DFT results

MoS2 with 10^19 niobium dopant atoms per cubic centimetre, synthesized at 700 °C with the anion share set to 0 was studied in VASP (PBEsol with hybrid band edges), where its log10 of the hole concentration in cm⁻³ equals 17.83 and its μ − μ_sat equals -0.0843 eV.
Within our DFT code (r2SCAN), SnSe with 10^18.5 silver dopant atoms per cubic centimetre, synthesized at 700 °C with the anion share set to 1 is found to have a log10 of the hole concentration in cm⁻³ of 20.40, a base-10 logarithm of the compensating charge per cubic centimeter of 15.65 and a μ − μ_sat of -0.343 eV.